First-principles data

DFT-r2SCAN run on amorphous InGaZnO4 of low density (5.53 g/cm³), In atom (neighbours O at 2.09, 2.10, 2.20, 2.20, 2.20 and 2.49 Å; nearest metal Ga at 3.12 Å), defect-free, quenched sample 1 (remark: not checked against measurements; a learned potential made the glass) finished: In 1s XPS binding energy shift (initial-state approximation) referenced to the mean of all In sites in the defect-free film = -0.14 eV